Calculated properties

According to r²SCAN+rVV10, 12.5 cat.% La-doped monoclinic (P21/c) HfO2 with charge-compensating vacancies on 3.12% of the oxygen sites and the dopants filling consecutive cation planes perpendicular to the c axis of the polar phase (Hf28La4O62 cell at its equilibrium lattice parameters) has an effective coordination number of La of 7.1, a mean bond length of La of 2.426 Å, an effective coordination number of Hf of 6.4, a mean bond length of Hf of 2.119 Å, an effective coordination number of O of 3.2 and a mean bond length of O of 2.134 Å.
According to r²SCAN+rVV10, perovskite CaTiO3 with 1 Ca replaced by La and 1 Ti by Sc in a supercell of 8 formula units (one SQS supercell relaxed to zero stress, P1 symmetry) (remark: not checked against measurements) has an effective coordination number of La of 8.2, a largest displacement of La from its ideal site of 0.17 Å, a mean bond length of Ti of 1.954 Å, a shortest bond of Ti of 1.879 Å, an effective coordination number of Ti of 5.9 and a largest displacement of Ti from its ideal site of 0.08 Å.